Calculated properties

## LiMgFeO3 (#5), neutral vacancy on the Fe sublattice, 36-atom supercell
GW (G0W0@r²SCAN) results
theoretical largest energy gap near the Fermi level: 1.766 eV
theoretical HOMO-LUMO gap: 1.766 eV

## RuAsSe (#4)
DFT-PBEsol results
theoretical VBM–CBM gap: 0.81 eV

## ZrCu2Zn (Fm-3m), (110) surface, 4.3 Å film
r²SCAN+D3(BJ) results
surface energy: 2.04 J/m^2

## FrGaSSe(100) (#2), d_slab = 11.1 Å
DFT (r2SCAN) results
surface energy: 0.37 J/m^2

## Zn3PBrI2 (#6), substitutional Ga on the Zn site (site 3 of 3), 1 out of 12
DFT-PBEsol results
theoretical largest energy gap near the Fermi level: 1.174 eV
theoretical HOMO-LUMO gap: 0.000 eV

## InCrO3(10-11) (#148), d_slab = 8.6 Å
DFT-PBEsol results
largest atomic spin magnetic moment: 2.186 Bohr magnetons

## Sc6Ge2PTe3(010) (#12), d_slab = 17.7 Å
DFT (LDA) results
remark: doubtful: it includes the strain energy of another functional's geometry
surface energy: 1.38 J/m^2

## Pd7Au6Sn3 (#123), neutral C in an interstitial position, 32-atom simulation cell, with respect to the elemental phases
DFT-PBEsol results
remark: doubtful: the cell's symmetry or starting geometry may have kept it from a lower structure
E_form: 4.43 eV